* bilayer ZrSe2 (antiparallel, AbC AcB stacking), sites lettered from the bottom, anions in capitals, in an applied vertical field D/ε0, positive upward, atoms held fixed, steps are vacuum above minus below, without the applied field's own drop: LDA (remark: not checked against measurements; rough where the gap nearly closes) electrostatic potential step Δφ at 2 V/nm 2241.4 mV
* 3-layer stack of BN in Ab Bc Ca stacking, sites lettered from the bottom, anions in capitals, in an applied vertical field D/ε0, positive upward, atoms held fixed, steps are vacuum above minus below, without the applied field's own drop: LDA (remark: not checked against measurements) electrostatic potential step Δφ at 2 V/nm 1548.8 mV
* two-quintuple-layer α-In2Se3 slab with stacking sequence AbBcA-BaCcB and both tetrahedral sides turned away from the van der Waals gap, sites lettered from the bottom, anions in capitals, in an applied vertical field D/ε0, positive upward, atoms held fixed, steps are vacuum above minus below, without the applied field's own drop: rev-vdW-DF2 (remark: not checked against measurements) electrostatic potential step Δφ at 2 V/nm 3527.4 mV
* bilayer SnSe2 (antiparallel, AbC AcB stacking), sites lettered from the bottom, anions in capitals, in an applied vertical field D/ε0, positive upward, atoms held fixed, steps are vacuum above minus below, without the applied field's own drop: LDA (remark: not checked against measurements) electrostatic potential step Δφ at 2 V/nm 2201.7 mV